When nickel substituting for germanium in α-germanium(II) telluride in R3m is calculated with HSE06 hybrid DFT (remark: further charges may be stable), the E(0/2-) - E_VBM is 0.47 eV and the E_CBM - E(0/2-) is 0.25 eV.

When F on Se's site in Ga4SnSb2Se in I-42m is calculated with HSE06 hybrid DFT, the E(+/-) - E_VBM is 0.16 eV and the E_CBM - E(+/-) is 0.51 eV.